Computed values

r²SCAN run on C40 VSi2(0001) / 4 atomic planes of hcp Ru(0001) / C40 VSi2(0001) junction, layers bottom-up, 1:3:1 surface cells, max. strain 2.2%, close-packed directions parallel (remark: an idealized interface) finished: net Q_Bader/A of the bottom VSi2 = 5.0 e/nm², net Bader charge per unit area of the Ru = -10.0 e/nm²